Computed values

ZnCdHg2S4 (P2)
functional: DD-r2SCANH with spin-orbit coupling
lowest direct band-to-band transition energy minus band gap in DD-r2SCANH: 0.00 eV

tungstenite (WS2) (P63/mmc)
functional: DD-r2SCANH with spin-orbit coupling
lowest direct band-to-band transition energy minus band gap in DD-r2SCANH: 0.53 eV

Al2BeSiP4 (I-42m)
functional: DD-r2SCANH
lowest direct band-to-band transition energy minus band gap in DD-r2SCANH: 0.00 eV

CdTl4O3 (R-3m)
functional: DD-r2SCANH with spin-orbit coupling
lowest direct band-to-band transition energy minus band gap in DD-r2SCANH: 0.08 eV